Simulation summary

CoNi2RuSi4 (Pm, No. 6), at p = 6 GPa
functional: PBEsol
total magnetic moment per atom: 0.03 μB per atom

MgNi2Ti2O8 (Cmce, No. 64)
functional: PBE+U
total magnetic moment per atom: 0.15 μB per atom

Sr2RuSnO6 (C2/m, No. 12), under uniaxial strain of +1% in the [100] direction
functional: PBEsol
total magnetic moment per atom: 0.20 μB per atom

TiVO4 (Cmmm, No. 65), under uniaxial strain of -3% in the [010] direction
functional: LDA+U
total magnetic moment per atom: 0.17 μB per atom

LuCo3B2 (P6/mmm, No. 191), constrained to the ScCo3B2 lattice
functional: WC
total magnetic moment per atom: 0.00 μB per atom

Na3Cr3GeO8 (P2/m, No. 10), under uniaxial strain of +2% in the [010] direction
functional: PW91
total magnetic moment per atom: 0.20 μB per atom

MnCoRh6 (P4/mmm, No. 123), constrained to the MnCoPt6 lattice
functional: LDA (VWN)
total magnetic moment per atom: 0.76 μB per atom

WVS2Se2 (P3m1, No. 156), constrained to the WMoS2Se2 lattice
functional: PBE
total magnetic moment per atom: 0.14 μB per atom

LiLa2RuO6 (P2_1/c, No. 14), ε_biax = -2.25% in the (010) plane
functional: vdW-DF2
total magnetic moment per atom: 0.30 μB per atom

MoVS2Se2 (P3m1, No. 156), +3% biaxial (0001) strain at constant perpendicular cell length
functional: PBE+D3(BJ)
total magnetic moment per atom: 0.13 μB per atom

Cs2NaFeF6 (Fm-3m, No. 225)
functional: AM05
total magnetic moment per atom: 0.50 μB per atom

Fe4Pt3Pd (Cmmm, No. 65), ε_biax = +0.5% in the (010) plane
functional: PBE
total magnetic moment per atom: 1.65 μB per atom

FeCoB2 (Amm2, No. 38)
functional: rSCAN
total magnetic moment per atom: 0.26 μB per atom

EuYN2 (P-6m2, No. 187), at p = 5 GPa
functional: PW91+U
total magnetic moment per atom: 1.50 μB per atom

Sr2HfRuO6 (I4/m, No. 87), +2.4% [110] uniaxial strain, lateral dimensions fixed
functional: PBE
total magnetic moment per atom: 0.20 μB per atom

sodium iron trifluoride (Cmcm, No. 63), ferromagnetic (110) sheets with alternating magnetization
functional: PBE0
total magnetic moment per atom: 0.00 μB per atom